Simulation summary

When Sc3YB2N6 (Cm, monoclinic) (biaxially strained by -3% in the (100) plane, cell otherwise fixed) is calculated with DFT-LDA, the reciprocal of the direction-averaged inverse hole effective mass is 1.428 m₀.

We ran DFT (PBEsol) on LiVF5 (C2/c, monoclinic) (ferromagnetic) and found that its net magnetization is 0.14 μ_B/atom.